First-principles data

When YZr2Pt9 (#123) is calculated with r²SCAN, the main component V_zz of the EFG tensor at Y is 1.03 ×10²¹ V/m², the η_Q(Y) is 0.00, the main component V_zz of the EFG tensor at Zr is -0.57 ×10²¹ V/m², the η_Q(Zr) is 0.00, the size of the Zr NMR quadrupolar coupling C_Q is 2.44 MHz and the position of the highest-frequency peak in the zirconium NQR spectrum is 0.732 MHz.
When SrCaMnSe3 (#63) is calculated with r2SCAN+rVV10, the main component V_zz of the EFG tensor at Sr is -3.09 ×10²¹ V/m², the η_Q(Sr) is 0.14, the size of the Sr NMR quadrupolar coupling C_Q is 22.8 MHz, the position of the highest-frequency peak in the strontium NQR spectrum is 3.79 MHz, the main component V_zz of the EFG tensor at Ca is 0.85 ×10²¹ V/m² and the η_Q(Ca) is 0.06.
We ran r²SCAN on Cu2MgAlSe4 (#121) and found that its main component V_zz of the EFG tensor at Cu is 1.75 ×10²¹ V/m², its η_Q(Cu) is 0.00, its size of the Cu NMR quadrupolar coupling C_Q is 9.32 MHz, its position of the highest-frequency peak in the copper NQR spectrum is 4.66 MHz, its main component V_zz of the EFG tensor at Mg is 0.31 ×10²¹ V/m² and its η_Q(Mg) is 0.00.
We ran r2SCAN+rVV10 on Rb2PbHg2Se4 (C2/m) and found that its main component V_zz of the EFG tensor at Rb is -0.69 ×10²¹ V/m², its η_Q(Rb) is 0.53, its size of the Rb NMR quadrupolar coupling C_Q is 2.23 MHz, its position of the highest-frequency peak in the rubidium NQR spectrum is 1.17 MHz, its main component V_zz of the EFG tensor at Pb is 28.0 ×10²¹ V/m² and its η_Q(Pb) is 0.04.
We ran r2SCAN+rVV10 on C17H11BrN2 (#2) and found that its main component V_zz of the EFG tensor at Br is 74.7 ×10²¹ V/m², its η_Q(Br) is 0.13, its size of the Br NMR quadrupolar coupling C_Q is 558 MHz and its position of the highest-frequency peak in the bromine NQR spectrum is 280 MHz.
When β-Y2Si2O7 is calculated with r²SCAN, the main component V_zz of the EFG tensor at Y is 9.59 ×10²¹ V/m², the η_Q(Y) is 0.54, the main component V_zz of the EFG tensor at Si is 2.11 ×10²¹ V/m² and the η_Q(Si) is 0.35.
When MgCrV(PO4)2F2 (#2) is calculated with r2SCAN+U, the main component V_zz of the EFG tensor at P is -2.74 ×10²¹ V/m², the η_Q(P) is 0.66, the main component V_zz of the EFG tensor at F is 8.65 ×10²¹ V/m² and the η_Q(F) is 0.94.
When NaTl2YCl6 (#14) is calculated with r2SCAN+rVV10, the main component V_zz of the EFG tensor at Y is -0.46 ×10²¹ V/m² and the η_Q(Y) is 0.55.
When Ni2FeSe4 (#12) is calculated with r²SCAN, the main component V_zz of the EFG tensor at Ni is 0.89 ×10²¹ V/m², the η_Q(Ni) is 0.46, the size of the Ni NMR quadrupolar coupling C_Q is 3.50 MHz, the position of the highest-frequency peak in the nickel NQR spectrum is 1.81 MHz, the main component V_zz of the EFG tensor at Fe is -3.54 ×10²¹ V/m² and the η_Q(Fe) is 0.39.
We ran r²SCAN on Ba3Pt7Cu2 (#166) and found that its main component V_zz of the EFG tensor at Cu is -5.04 ×10²¹ V/m², its η_Q(Cu) is 0.00, its size of the Cu NMR quadrupolar coupling C_Q is 26.8 MHz and its position of the highest-frequency peak in the copper NQR spectrum is 13.4 MHz.
We ran r²SCAN on MgAg2Zn9 (#166) and found that its main component V_zz of the EFG tensor at Mg is 1.17 ×10²¹ V/m², its η_Q(Mg) is 0.00, its size of the Mg NMR quadrupolar coupling C_Q is 5.62 MHz and its position of the highest-frequency peak in the magnesium NQR spectrum is 1.69 MHz.
We ran r2SCAN+rVV10 on Na5InCl6 (#12) and found that its main component V_zz of the EFG tensor at In is 0.91 ×10²¹ V/m², its η_Q(In) is 0.44, its size of the In NMR quadrupolar coupling C_Q is 17.0 MHz and its position of the highest-frequency peak in the indium NQR spectrum is 2.79 MHz.
When In2ThCl6 (#14) is calculated with r2SCAN+rVV10, the main component V_zz of the EFG tensor at In is 0.48 ×10²¹ V/m², the η_Q(In) is 0.35, the size of the In NMR quadrupolar coupling C_Q is 8.99 MHz, the position of the highest-frequency peak in the indium NQR spectrum is 1.48 MHz, the main component V_zz of the EFG tensor at Th is 5.34 ×10²¹ V/m² and the η_Q(Th) is 0.54.
We ran r2SCAN+rVV10 on SrAgSbSe3 (#11) and found that its main component V_zz of the EFG tensor at Sb is -6.80 ×10²¹ V/m², its η_Q(Sb) is 0.04, its size of the Sb NMR quadrupolar coupling C_Q is 89.3 MHz and its position of the highest-frequency peak in the antimony NQR spectrum is 26.8 MHz.
When CaSn (#63) is calculated with r²SCAN, the main component V_zz of the EFG tensor at Sn is -17.2 ×10²¹ V/m² and the η_Q(Sn) is 0.59.
When NbCuZnIn (Pmmm) is calculated with r²SCAN, the main component V_zz of the EFG tensor at In is 16.2 ×10²¹ V/m², the η_Q(In) is 0.16, the size of the In NMR quadrupolar coupling C_Q is 301 MHz and the position of the highest-frequency peak in the indium NQR spectrum is 50.1 MHz.
We ran r²SCAN on Ca3Ga2Ge4 (#12) and found that its main component V_zz of the EFG tensor at Ga is 5.79 ×10²¹ V/m², its η_Q(Ga) is 0.74, its size of the Ga NMR quadrupolar coupling C_Q is 23.9 MHz and its position of the highest-frequency peak in the gallium NQR spectrum is 13.0 MHz.
We ran r2SCAN+rVV10 on CsSnAs (#12) and found that its main component V_zz of the EFG tensor at As is -8.36 ×10²¹ V/m², its η_Q(As) is 0.83, its size of the As NMR quadrupolar coupling C_Q is 62.8 MHz and its position of the highest-frequency peak in the arsenic NQR spectrum is 34.8 MHz.
When HfZrTiNi2Pd2As4 (#6) is calculated with r²SCAN, the main component V_zz of the EFG tensor at Hf is -13.4 ×10²¹ V/m², the η_Q(Hf) is 0.78, the size of the Hf NMR quadrupolar coupling C_Q is 1091 MHz, the position of the highest-frequency peak in the hafnium NQR spectrum is 219 MHz, the main component V_zz of the EFG tensor at Zr is -3.22 ×10²¹ V/m² and the η_Q(Zr) is 0.14.
When Fr5PdO2Se (#123) is calculated with r2SCAN+rVV10, the main component V_zz of the EFG tensor at O is 2.67 ×10²¹ V/m², the η_Q(O) is 0.00, the size of the O NMR quadrupolar coupling C_Q is 1.65 MHz, the position of the highest-frequency peak in the oxygen NQR spectrum is 0.495 MHz, the main component V_zz of the EFG tensor at Se is -0.71 ×10²¹ V/m² and the η_Q(Se) is 0.00.
We ran r2SCAN+rVV10 on Cs4AgAuSb2 (#12) and found that its main component V_zz of the EFG tensor at Sb is -13.1 ×10²¹ V/m², its η_Q(Sb) is 0.61, its size of the Sb NMR quadrupolar coupling C_Q is 172 MHz and its position of the highest-frequency peak in the antimony NQR spectrum is 48.5 MHz.
We ran r2SCAN+rVV10 on CuAs2Cl (#160) and found that its main component V_zz of the EFG tensor at Cu is 4.75 ×10²¹ V/m², its η_Q(Cu) is 0.00, its size of the Cu NMR quadrupolar coupling C_Q is 25.3 MHz, its position of the highest-frequency peak in the copper NQR spectrum is 12.6 MHz, its main component V_zz of the EFG tensor at Cl is -1.55 ×10²¹ V/m² and its η_Q(Cl) is 0.00.
When MnPd4Cu2Te (#166) is calculated with r²SCAN, the main component V_zz of the EFG tensor at Mn is -0.74 ×10²¹ V/m², the η_Q(Mn) is 0.00, the size of the Mn NMR quadrupolar coupling C_Q is 5.92 MHz, the position of the highest-frequency peak in the manganese NQR spectrum is 1.78 MHz, the main component V_zz of the EFG tensor at Cu is 1.10 ×10²¹ V/m² and the η_Q(Cu) is 0.00.
We ran r²SCAN on LiPa2PuS4 (#10) and found that its main component V_zz of the EFG tensor at Li is 0.01 ×10²¹ V/m².
We ran r²SCAN on Ca2AgGa6Sn (#115) and found that its main component V_zz of the EFG tensor at Sn is -7.63 ×10²¹ V/m² and its η_Q(Sn) is 0.00.
We ran r2SCAN+rVV10 on Y3In3TiS8 (#166) and found that its main component V_zz of the EFG tensor at Ti is -0.85 ×10²¹ V/m², its η_Q(Ti) is 0.00, its size of the Ti NMR quadrupolar coupling C_Q is 5.05 MHz and its position of the highest-frequency peak in the titanium NQR spectrum is 1.08 MHz.
We ran r2SCAN+rVV10 on C8H11FN6O7 (Cc) and found that its main component V_zz of the EFG tensor at F is 28.6 ×10²¹ V/m² and its η_Q(F) is 0.09.
When TlCeAlSe4 (P21/m) is calculated with r2SCAN+rVV10, the main component V_zz of the EFG tensor at Tl is 5.29 ×10²¹ V/m², the η_Q(Tl) is 0.98, the main component V_zz of the EFG tensor at Al is -1.14 ×10²¹ V/m², the η_Q(Al) is 0.45, the size of the Al NMR quadrupolar coupling C_Q is 4.04 MHz and the position of the highest-frequency peak in the aluminum NQR spectrum is 1.17 MHz.
We ran r²SCAN on NbPt2 (#71) and found that its main component V_zz of the EFG tensor at Nb is 3.27 ×10²¹ V/m², its η_Q(Nb) is 0.83, its size of the Nb NMR quadrupolar coupling C_Q is 25.3 MHz and its position of the highest-frequency peak in the niobium NQR spectrum is 3.97 MHz.
When HfP2S7 (#70) is calculated with r2SCAN+rVV10, the main component V_zz of the EFG tensor at Hf is 15.5 ×10²¹ V/m², the η_Q(Hf) is 0.84, the size of the Hf NMR quadrupolar coupling C_Q is 1265 MHz, the position of the highest-frequency peak in the hafnium NQR spectrum is 251 MHz, the main component V_zz of the EFG tensor at P is -3.03 ×10²¹ V/m² and the η_Q(P) is 0.85.
When Ca5PbS6 (C2/m) is calculated with r²SCAN, the main component V_zz of the EFG tensor at Pb is 1.26 ×10²¹ V/m² and the η_Q(Pb) is 0.17.
When Cs5TaO4Cl2 (#38) is calculated with r2SCAN+rVV10, the main component V_zz of the EFG tensor at Ta is -3.69 ×10²¹ V/m², the η_Q(Ta) is 0.24, the size of the Ta NMR quadrupolar coupling C_Q is 283 MHz, the position of the highest-frequency peak in the tantalum NQR spectrum is 60.2 MHz, the main component V_zz of the EFG tensor at Cl is -1.87 ×10²¹ V/m² and the η_Q(Cl) is 0.40.